First-principles data

[MEAM (force field)] Ni3Co3Fe2 (P-4m2, no. 115), (001) in-plane biaxial strain of -1.6%: total energy per atom referenced to zero strain = 5.080 meV atom⁻¹, average of the two in-plane principal stresses (tension taken as positive) = -4.645 GPa
[PBE+D3(BJ)] HgCdS2 (P-4m2, no. 115), [110], [001] shear strain component = +6.75%: lowest Γ-point phonon frequency excluding acoustic modes (imaginary reported as negative) = 30.60 cm^-1
[PBE+U] Na2Mn3Te3O16 (C2): largest single-site spin moment (m_max) = 3.810 μ_B
[HSE06@PBE] LaYAl2O6 (I-42m), +1.6% uniaxial strain along [100], other dimensions held: calculated bandgap = 5.47 eV
[DFT-r2SCAN] Co3Ni3P2As4 (Cm), +0.8% biaxial strain in the (010) plane: electronic density of states near the Fermi level (within about 0.4 eV) = 0.428 states/eV per atom
[DFT-PBEsol] CsCl-type AgSc: electronic density of states near the Fermi level (within about 0.2 eV) = 0.841 states/eV per atom, avg. Fermi velocity vF = 4.430 10⁵ m/s, G_VRH = 30.71 GPa, Young's modulus (Voigt–Reuss–Hill average) = 82.91 GPa, C11 = 112.9 GPa, C12 = 81.80 GPa
[GFN1-xTB (tight binding)] WMoS3Se (P3m1), +2.4% biaxial strain in the (0001) plane (remark: doubtful: it relaxed to a cell whose proportions differ from the given one's by over 8%): average electron effective mass = 0.88 m_e
[DFT-r2SCAN] ReThB4 (Cmmm, no. 65): electronic density of states near the Fermi level (within about 0.4 eV) = 0.230 states/eV per atom
[DFT-PBE] Zn2Cd4S5Te (P3m1, no. 156), P = 0.5 GPa: unit cell dimension a = 4.153 Å, c = 20.35 Å, crystal density = 4.744 g/cc, average nearest-neighbor distance = 2.480 Å, min. Zn–1NN distance = 2.334 Å, maximum first-shell Zn–neighbour separation r_max = 2.606 Å
[DFT-PBEsol] ScB2N3 (Cmc21), on the lattice of AlB2N3: average nearest-neighbor distance = 1.602 Å, avg. NN distance at the Sc site (4 neighbors) = 1.999 Å
[vdW-DF-cx] 3R-YCuO2: calculated direct band gap = 2.756 eV
[DFT-PBEsol] Al5Ir (R-3c, no. 167), (0001) in-plane biaxial strain of -1.6%: unit cell dimension a = 4.596 Å, c = 28.91 Å, crystal density = 6.161 g/cc, average nearest-neighbor distance = 2.643 Å, min. Ir–1NN distance = 2.658 Å, maximum first-shell Ir–neighbour separation r_max = 2.847 Å
[MACE-MPA-0 (machine-learned potential)] MnCrB8 (C2/m, no. 12): G_VRH = 206.3 GPa, Young's modulus (Voigt–Reuss–Hill average) = 503.6 GPa, ν_VRH = 0.220, longitudinal wave speed cL in a polycrystal = 11.56 km/s, polycrystalline transverse sound velocity = 6.924 km/s, Debye temperature ΘD from the average sound velocity = 1167 K
[DFT (LDA)] AlBN2 (P-6m2, no. 187): cell volume per atom = 10.6 Å^3/atom
[PET-MAD-S 1.6+D3(BJ) (machine-learned potential)] Pt2Ti2GeSi (R3m, no. 160), (11-20) plane strained biaxially by +2%, remaining dimensions unchanged: total energy per atom referenced to zero strain = 15.64 meV atom⁻¹, average of the two in-plane principal stresses (tension taken as positive) = 7.118 GPa
[DFT-PBEsol] LuScAl2O6 (P4/mmm): average electron effective mass = 0.68 m_e
[DFT-PBEsol] Ti2ZrHfO8 (P2, no. 3): enthalpy of formation = -3.34 eV per atom
[DFT-PBEsol] Al2TeSe, two-dimensional (2D) nanosheet (remark: doubtful): electron affinity χ = 3.73 eV
[SevenNet-0 (machine-learned potential)] CoNi7Ge4Si4 (Pm), -1% biaxial strain in the (010) plane: total energy per atom referenced to zero strain = 0.463 meV atom⁻¹, average of the two in-plane principal stresses (tension taken as positive) = -0.588 GPa
[DFT-PBE] TiGeC2 (P6_3mc, no. 186) (remark: doubtful): average electron effective mass = 0.56 m_e
[DFT-HSE06] WTeO6 (Fm-3m): calculated bandgap = 3.14 eV
[DFT-HSE06] Hf2TiS3Se3, sheet, +3% biaxial strain in its plane: calculated direct band gap = 1.699 eV
[DFT-r2SCAN] PbSe, sheet, +0.5% uniaxial strain in its plane, at right angles to a shortest lattice vector: electron affinity χ = 3.00 eV
[DFT-PBE] Ga4In2Se3S3, two-dimensional (2D) nanosheet: average electron effective mass = 0.21 m_e
[DFT (LDA)] W3NbTe8 (P-6m2, no. 187): cell volume per atom = 24.3 Å^3/atom
[DFT-r2SCAN] GeSi6 (R3m, no. 160), [11-20], [1-100] shear strain component = +1.5%: calculated bandgap = 0.58 eV
[PET-OMat-S (machine-learned potential)] NiCu3 (Cmme): cell volume per atom = 11.6 Å^3/atom
[rigid-ion Morse (force field)] Ba2SrZr3O9 (Pmm2) (remark: doubtful): bulk modulus B = 181 GPa
[DFT-PBEsol] LiMn2O3 (C2/c) (remark: not the ground state): cell volume per atom = 9.2 Å^3/atom
[DFT-r2SCAN] VLaF6 (Cmme, no. 67): largest single-site spin moment (m_max) = 1.860 μ_B
[AM05] SnSi5Ge6 (Pmm2, no. 25) (remark: doubtful: it includes the strain energy of another functional's geometry): enthalpy of formation = 0.05 eV per atom
[DFT-r2SCAN] FeLi4F7 (F-43m, no. 216): net spin moment = 0.42 Bohr magnetons per atom